First-principles data

ordered NiSe₀.₅S₀.₅ (P-6m2, #187), (11-20) face, film thickness 5.4 Å | GGA-PBE | work function φ: 5.01 eV
NbSSe (R3m, #160), nanosheet, number of layers: 4 | GGA-PBE | near-Fermi-level density of states (DOS, window half-width ≈ 0.2 eV): 0.884 states/eV per atom
Al₅Ni₄Pt (P4/mmm, #123), (110) face, film thickness 6.1 Å | GGA-PBE | near-Fermi-level density of states (DOS, window half-width ≈ 0.2 eV): 0.464 states/eV per atom
BiSbSTe₂, nanosheet | HSE (remark: doubtful) | electron affinity (EA): 4.19 eV
Sn4Se5S3 (Cm), sheet, 2 layers | PBE+D3(BJ) (remark: doubtful) | E_vac − E_VBM: 6.10 eV
In₂CS (P3m1, #156), neutral antisite S on the In sublattice (4-fold site), 36 atoms/cell | PBE+D3(BJ) | total magnetic moment per cell: 1 μ_B | largest on-site spin moment: 0.425 μ_B
LiCdPtSn (F-43m) | WC | near-Fermi-level density of states (DOS, window half-width ≈ 0.2 eV): 0.243 states/eV per atom | average electron speed at the Fermi level: 10.53 10⁵ m/s
ordered Ge₀.₅Si₀.₅O₂ (Cmmm, #65) | HSE06@PBE | calculated energy band gap: 5.05 eV
MgO (Fm-3m, #225), (110) face, film thickness 16.5 Å | WC (remark: doubtful: it includes the strain energy of another functional's geometry) | surface energy γ: 2.28 J/m2; vs measured: MgO (Fm-3m): mean surface energy 1 J/m² (298 K, in vacuum or inert gas)
CdI2-type GeI₂ (P-3m1, #164), nanosheet, number of layers: 2 | GGA-PBE | E_vac − E_VBM: 5.83 eV
Hf₃WSe₈ (Pmm2, #25), Bi replacing Se (site 4 of 4), on 1 of 16 sublattice sites | rVV10 | near-Fermi-level density of states (DOS, window half-width ≈ 0.4 eV): 0.537 states/eV per atom
ordered NaCl₀.₈Br₀.₂ (R-3m, #166), neutral H interstitial, 30 atoms per supercell, pure elements as reference | LDA (remark: doubtful: it includes the strain energy of another functional's geometry) | E_f: 2.62 eV